DFT (r2SCAN) gives Sc5SiS5 (#12) a states at the Fermi level per eV per atom of its element (Sc 3d) of 0.37, a states at the Fermi level per eV per atom of its element (Si 3p) of 0.087 and a states at the Fermi level per eV per atom of its element (S 3p) of 0.034.

DFT (r2SCAN) gives Zr2MnGe2 (#12) a resistivity times mean free path along worst axis of 42.4 ×10⁻¹⁶ Ω m².

DFT (r2SCAN) predicts that Pd8Pt2Zn (C2/m) has an elastic constant (C11) of 277 GPa, an elastic constant (C12) of 172 GPa, an elastic constant (C13) of 130 GPa, an elastic constant (C22) of 239 GPa, an elastic constant (C23) of 177 GPa and an elastic constant (C33) of 278 GPa.

hybrid DFT (HSE06) predicts that KMo2(P2O7)2 (#2) has a calculated least direct gap of 1.07 eV.